Computed values

the reaction Ru(cymene)(chd)* → Ru(cyclo[C(C(CH3)2)CHCHC(CH3)CHCH])(chd)* + H* on Ru(10-11), chd: 1,3-cyclohexadiene, cymene: p-cymene; RPBE//rev-vdW-DF2 (remark: the reactant is unbound in this method, so this means little); activation barrier from the adsorbed reactant 0.53 eV
CCHC(O)CHCC* → CCHC(O)CHC* + C* on Rh(211); r2SCAN+rVV10//rev-vdW-DF2 (remark: the same calculation in rev-vdW-DF2 missed its lab check; the slab's lower magnetic state isn't used); activation barrier from the adsorbed reactant 1.09 eV
reaction Si(CH3)(N(CH3)2)* → N(CH3)2* + SiCH3* on Mo(110); RPBE//rev-vdW-DF2; activation barrier from the adsorbed reactant 0.24 eV
loss of one H from AlH₃(N(CH₃)₃)* to form AlH₂(N(CH₃)₃)* and H* on Al-terminated Al₃Ti(110); RPBE//rev-vdW-DF2; activation barrier from the adsorbed reactant 0.15 eV; energy of the transition state relative to the gas-phase reactant -0.47 eV
formation of Mo(NH)* and H* from Mo(NH₂)* on the Mo/N-terminated β-Mo₂N(001) slab; optB88-vdW//rev-vdW-DF2 (remark: the same calculation in rev-vdW-DF2 missed its lab check); activation barrier from the adsorbed reactant 1.30 eV
the reaction Al(CH3CH(CH2)CH3)(acac)* → Al(acac)* + CH3CH(CH2)CH3* on Al/Ni-terminated NiAl(110), acac: acetylacetonate; optB88-vdW//rev-vdW-DF2 (remark: the same calculation in rev-vdW-DF2 missed its lab check); activation barrier from the adsorbed reactant 0.98 eV
surface reaction NH_ads → H_ads + N_ads on the Si termination of IrSi(011) (cell parameters b < a < c); optB88-vdW//rev-vdW-DF2 (remark: the same calculation in rev-vdW-DF2 missed its lab check); activation barrier from the adsorbed reactant 1.54 eV
CH₃C_ad → CH₂C_ad + H_ad on PtSi (011) (Si-terminated, axes b < a < c); rev-vdW-DF2 (remark: this method missed its lab check; the surface itself rearranges); activation barrier from the adsorbed reactant 0.90 eV
CHCHCHCHCH(ads) → CHCHCCHCH(ads) + H(ads) on Al-terminated θ-phase CuAl₂(001); rev-vdW-DF2 (remark: this method missed its lab check); activation barrier from the adsorbed reactant 1.03 eV
the reaction Al(N(CH3)2)Cl* → Al(N(CH3)2)* + Cl* on Al/Co-terminated CoAl(110); RPBE//rev-vdW-DF2; activation barrier from the adsorbed reactant 0.38 eV
Br loss from TiBr₄* to give TiBr₃* and Br* on Si-terminated C49-TiSi₂(021) (a axis shortest, b axis longest); rev-vdW-DF2 (remark: this method missed its lab check; DFT didn't follow the whole path); activation barrier from the adsorbed reactant 0.06 eV; energy of the transition state relative to the gas-phase reactant -0.48 eV
the reaction MoO(OH)* → MoO* + OH* on Si-terminated tetragonal MoSi2(112); optB88-vdW//rev-vdW-DF2 (remark: the same calculation in rev-vdW-DF2 missed its lab check); activation barrier from the adsorbed reactant 0.88 eV
OCCHCO* fragmentation step giving CHCO* + CO* on an Co(0001) slab; r2SCAN+rVV10//rev-vdW-DF2 (remark: the same calculation in rev-vdW-DF2 missed its lab check); activation barrier from the adsorbed reactant 0.51 eV
CCH₂CHCCCH₂CHC* → CCHCH₂CCCHCHC* + H* on Ir(111); rev-vdW-DF2 (remark: this method missed its lab check); activation barrier from the adsorbed reactant 0.94 eV
the reaction Si2* → 2 Si* on Al-terminated RuAl(100); rev-vdW-DF2 (remark: this method missed its lab check); activation barrier from the adsorbed reactant 0.83 eV
RhCl₃(ads) → RhCl₂(ads) + Cl(ads) on RhAl(110) with mixed Al/Rh termination; r2SCAN+rVV10//rev-vdW-DF2 (remark: the same calculation in rev-vdW-DF2 missed its lab check; it probably has a faster way to split); activation barrier from the adsorbed reactant 0.24 eV; energy of the transition state relative to the gas-phase reactant -4.73 eV
reaction CNH2* → NH2* + C* on Ni/Si-terminated NiSi(010) (axes b < a < c); RPBE//rev-vdW-DF2; activation barrier from the adsorbed reactant 0.99 eV
the reaction Ta((CH3)3CN)(N(CH3)2)2(NH2)* → Ta((CH3)3CN)(HN(CH3)2)(N(CH3)2)(NH)* on N-terminated ε-TaN(10-11); r2SCAN+rVV10//rev-vdW-DF2 (remark: the same calculation in rev-vdW-DF2 missed its lab check); activation barrier from the adsorbed reactant 0.95 eV
cyclo[C(CHCH₃)CHCHCHCH]* → cyclo[C(CHCH₂)CHCHCHCH]* + H* on δ-Ni₂Si(100) with Ni termination, lattice axes ordered b < a < c; RPBE//rev-vdW-DF2; activation barrier from the adsorbed reactant 0.81 eV; energy of the transition state relative to the gas-phase reactant -0.31 eV
reaction HI* → H* + I* on Si-terminated HfSi(210) (axes b < c < a); rev-vdW-DF2 (remark: this method missed its lab check; the saddle is mainly another motion than the bond's breaking); activation barrier from the adsorbed reactant 0.11 eV; energy of the transition state relative to the gas-phase reactant -0.63 eV
CH₃C* → CH₂C* + H* on Ni(111); RPBE//rev-vdW-DF2; activation barrier from the adsorbed reactant 1.11 eV
CH₂N* → CH₂* + N* on Cu(111); rev-vdW-DF2 (remark: this method missed its lab check); activation barrier from the adsorbed reactant 2.31 eV
Si₂H₆* → SiH₃SiH₂* + H* step on ruthenium/silicon-terminated CsCl-type RuSi(110); RPBE//rev-vdW-DF2 (remark: an adsorbate has partly split; it probably has a faster way to split); activation barrier from the adsorbed reactant 0.57 eV
decomposition of adsorbed Ti(NH)F₄ to adsorbed TiF₄ and adsorbed NH on N/Ti-terminated TiN(100); RPBE//rev-vdW-DF2 (remark: the barrier may be too low, as DFT didn't follow the whole path); activation barrier from the adsorbed reactant 2.23 eV